## CuAu-I ordered In0.5Ga0.5As in P-4m2, sulfur atom occupying an arsenic lattice site, In and Ga in alternate (001) planes (the real alloy is mostly random), charge +1, atom: Ga with 3 As at 2.46 Å and 1 S at 2.52 Å, 2.5 Å from the defect
r2SCAN results
ground-state Bader charge of Ga: 0.76 e
Bader charge difference Δq of Ga (defective minus pristine crystal): 0.08 e

## gas-phase reaction P(NEtMe)3 → PH(NEtMe)2 + MeN=CHMe
transition-state theory on ωB97M(2)//PBE0-D3(BJ) results
remark: not checked against measurements
log10 of the high-pressure-limit rate constant in s⁻¹ at 200 °C: -17.2
log10 of the high-pressure-limit rate constant in s⁻¹ at 300 °C: -11.8
log10 of the high-pressure-limit rate constant in s⁻¹ at 400 °C: -8.0

## interstitial hydrogen in amorphous gallium zinc oxide (Ga:Zn = 1:5), charge: -1, H–Zn bonds: 1.64 Å and 1.72 Å, nearest O to H: 2.30 Å
r2SCAN results
remark: a learned potential made the glass; this method's wavenumbers just missed their lab check
highest hydrogen mode frequency, harmonic: 1487 cm-1
Bader atomic charge of H: -0.37 e

## gaseous CH2F2, name: difluoromethane
binary-encounter-Bethe (BEB) theory on Hartree-Fock orbitals with an ωB97M-V threshold results
remark: not checked against measurements; its ionization threshold is unsure
electron-impact TICS at 15 eV: 0.0893 Å²
electron-impact TICS at 20 eV: 0.475 Å²
electron-impact TICS at 30 eV: 1.75 Å²
electron-impact TICS at 50 eV: 3.27 Å²
electron-impact TICS at 70 eV: 3.93 Å²
electron-impact TICS at 100 eV: 4.23 Å²

## initially unpassivated TiN(100) with oxygen adsorbed to an areal density of 16.8 atoms/nm², 0.71 nm² surface cell
r²SCAN+rVV10 results
remark: a rebuilt layer, which a real surface needn't reach; from a provisional projection; the slab may be too thin
mean Ti–N back-bond ICOHP on the unmodified surface (bonds that stay intact, surface Ti later lifted and bonded to 4 added O): -3.40 eV
ICOHP_avg of retained Ti–N back bonds following the modification step (lifted surface Ti coordinated by 4 introduced O): -5.36 eV

## isolated Ti⁰–Br⁰ atom pair, zero of energy at infinitely separated atoms, lowest electronic state obtained
scalar-relativistic PBE0 results
remark: not checked against measurements
interaction energy at a separation of 2 Å: -2.592 eV
interaction energy at a separation of 2.2 Å: -3.824 eV

## AlMe2Cl adsorbed on dried amorphous SiO2, with strained, exposed Si and 1.4 free OH per nm², coverage 0.69 per nm², intact
r²SCAN+rVV10 results
remark: one small patch, and a learned potential made the glass; the surface is metastable, as it has a lower form; at best metastable, as a reacted form is lower in r2SCAN+rVV10
shortest bond from adsorbate Cl to surface Si: 2.19 Å
shortest bond from adsorbate Al to surface O: 1.82 Å
largest-magnitude change in Al-Cl bond length on adsorption (signed): 0.229 Å

## tungsten interstitial in amorphous Ru50Ta50, starting positions at the largest voids, after relaxation, mean over sites
r2SCAN results
remark: not checked against measurements; a learned potential made the glass
insertion energy relative to bulk W: 1.07 eV

## ZrIr in Cmcm
r²SCAN+SOC results
remark: not checked against measurements
Sharvin conductance per unit area through the (111) plane: 0.523 ×10¹⁵ S/m²
mean ballistic G/A, averaged over all planes: 0.412 ×10¹⁵ S/m²

## Mg5Tl2 in Ibam, DFT-r2SCAN optimised structure, c0 < a0 < b0
LAK results
Sharvin conductance per unit area through the (111) plane: 0.475 ×10¹⁵ S/m²

## amorphous mixed oxide of indium, gallium and zinc in the atomic proportions 1:1:2, Ga atom (neighbours O at 1.81, 1.86 and 1.87 Å; nearest metal Ga at 2.88 Å; 1.53 Å from the defect) with the most spin in its sphere at an O vacancy (charge +1; the missing O was bonded to 2 Ga and 1 Zn; nearest metals Ga at 1.5 Å, Ga at 1.8 Å, Zn at 2.0 Å, In at 3.2 Å and Zn at 3.2 Å)
LAK on r²SCAN geometries results
remark: a learned potential made the glass; the structure isn't a minimum in HSE06; this form is never the stable one in HSE06
s-channel spin population in the atom's projector augmented-wave sphere: 0.064 electrons
p-orbital spin population in the atom's PAW sphere: 0.102 electrons
d spin density integrated over the atom's PAW sphere: 0.009 electrons

## single F-for-Co substitution 2.1 Å under the mixed Al–Co termination of CoAl(110), F moves off-site on relaxation
rev-vdW-DF2 results
remark: metastable, as the impurity lies over 1 eV lower away from the site
height of F relative to the top atomic plane of the clean surface: -1.91 Å
distance of F from the ideal lattice position: 0.88 Å
nearest-neighbor F–Al distance: 2.09 Å
nearest-neighbor F–Co distance: 2.12 Å
Bader net atomic charge Q(F): -1.00 e
largest atomic displacement in the host lattice: 0.21 Å

## HfO2:Al (12.5 cat%) in the monoclinic P21/c phase with compensating V_O on 3.12% of sites, lattice-matched to the polar phase's (001) plane under +2% biaxial strain, own minimum-energy orientation, cation disorder from a single Hf28Al4O62 SQS
r²SCAN+rVV10 results
average Bader charge of Al: 2.59 e
average Bader charge of Hf: 2.72 e
average Bader charge of O: -1.39 e

## CO adsorbed on Ni/Si-terminated NiSi(111) precovered with 5.2 Si per nm², 1.16 nm² cell
optB88-vdW//rev-vdW-DF2 results
remark: the same calculation in rev-vdW-DF2 missed its lab check on clean surfaces
ΔE_ads (negative for stable adsorption): -0.91 eV
adsorption energy penalty vs. the clean surface (positive = weaker binding): 0.07 eV

## clean Cu(111), C atom (bonded to O and 2 C, and to Cu of the surface; C-O 1.31 Å, C-C 1.40 to 1.53 Å, C-surface Cu 2.36 Å) of intact adsorbed hexafluoroacetylacetone (enol), adsorbed at an areal density of 1.14/nm²
r²SCAN ΔSCF on r²SCAN+rVV10 geometries results
remark: its lab check passed, but had no case like this
BE(C 1s) relative to the Fermi edge with single-line experimental calibration: 285.71 eV

## amorphous In-Ga-Zn oxide (In:Ga:Zn = 1:3:6), In atom (bonded to 5 O; 3.98 Å from the defect) at an O vacancy (charge 0; the missing O was bonded to 4 Zn; nearest metals Zn at 1.6 Å, Zn at 1.7 Å, Zn at 1.8 Å, Zn at 1.9 Å and Zn at 2.7 Å)
r2SCAN results
remark: not checked against measurements; a learned potential made the glass; with the core hole its sign may differ
initial-state In 1s core-level shift (CLS) from the mean In binding energy in the defect-free film: 0.13 eV
defect-induced initial-state shift in the In 1s binding energy of the same atom: 0.08 eV

## O-site Cl dopant in low-density a-InGaZnO4 (4.75 g/cc), O site, original bond lengths Ga–O 1.88 Å, Zn–O 2.01 Å, In–O 2.26 and 2.45 Å
r2SCAN results
remark: a learned potential made the glass; not checked against measurements; one site in one model
(−1/+1) defect level below the bottom of the conduction band: -0.13 eV

## interstitial N at the coincidence interface of Si-terminated NiSi2(111) with Ta-terminated WC-type TaN(0001), one solute atom per 0.88 nm², matched at 7:12 surface cells, rotated by 10.9°, TaN strained by -1% and -1%
RPBE results
remark: not checked against measurements; an idealized interface, with no sites tried inside the TaN
segregation energy of the most favorable segregation site, with respect to an interstitial site in bulk NiSi2 (negative for binding): -2.14 eV

## ZrO2 (polar orthorhombic, No. 29) doped with La on 6.25% of cation sites and F on 3.12% of anion sites, fully relaxed (zero stress), one Zr30La2O62F2 SQS realization, single ferroelectric domain, Voigt axes 1 ∥ long lattice vector and 3 ∥ P counted from fluorite
HSE06 results
remark: not checked against measurements
elastic constant C11: 301 GPa
elastic constant C22: 379 GPa
elastic constant C33: 378 GPa
elastic constant C23: 131 GPa
elastic constant C13: 92 GPa
elastic constant C12: 121 GPa

## EtSH adsorbed on bare θ-TaN(0001), ending in Ta, coverage 1.12 per nm², reacted: split into C2H5 (on Ta), S (on Ta) and H (on Ta), 1 S-C and 1 S-H bonds opened
rev-vdW-DF2 results
remark: the same calculation in r2SCAN+rVV10 missed its lab check; the surface is metastable, as it has a lower form; other products may be lower
energy of reactive adsorption from the gas phase, negative for exothermic adsorption: -6.11 eV

## Si(100)-(2×1) with two H atoms per dimer, one at each end, surface Si atom (bonded to H and 2 Si, and to C of the adsorbate; 0.1 Å above the adsorbate-free surface's top heavy atom) beside reacted COS (inserted into a surface Si-Si bond), adsorbed at an areal density of 0.85/nm²
r²SCAN ΔSCF on r²SCAN+rVV10 geometries results
remark: its lab check passed, but had no case like this; other products may be lower
Si 2p3/2 XPS peak position on a binding-energy scale zeroed at the adsorbate-free surface's vacuum level and calibrated with one measured line: 104.35 eV
Si 2p3/2 BE shift from the substrate signal: 0.50 eV
initial-state term of ΔEB(Si 2p3/2) relative to the substrate line: 0.09 eV
final-state term of ΔEB(Si 2p3/2) relative to the substrate peak: 0.41 eV

## CH4* on Si-terminated tetragonal MoSi2(112) with O* preadsorbed at 14.5 nm⁻², surface cell area 1.24 nm²
optB88-vdW//rev-vdW-DF2 results
remark: the same calculation in rev-vdW-DF2 missed its lab check on clean surfaces; the surface itself rearranges; the layer has a lower arrangement that the search missed; may include a further rebuilding of the surface
ΔE_ads (negative for stable adsorption): -0.25 eV
adsorption energy penalty vs. the clean surface (positive = weaker binding): -0.07 eV

## 4H-SiC in P63mc, Na on C's site, on the 2b site with 4 Si neighbours at a mean 1.88 Å
r2SCAN results
remark: this charge state isn't settled
nearest-neighbour distance dNN of Na (neighbour: Si), charge +3: 2.27 Å
magnitude of the Na displacement from its lattice site for defect charge +3: 1.26 Å
nearest-neighbour distance dNN of Na (neighbour: Si), charge +2: 2.30 Å
magnitude of the Na displacement from its lattice site for defect charge +2: 1.24 Å
nearest-neighbour distance dNN of Na (neighbour: Si), charge +1: 2.33 Å
magnitude of the Na displacement from its lattice site for defect charge +1: 0.95 Å

## CpH on the Hf/N-terminated HfN(100) surface
optB88-vdW//rev-vdW-DF2 results
remark: the same calculation in rev-vdW-DF2 missed its lab check; the program warned about an electronic state
ΔE_ads (negative for stable adsorption): -1.93 eV
energy of formation from CH4(g) and H2(g): 4.05 eV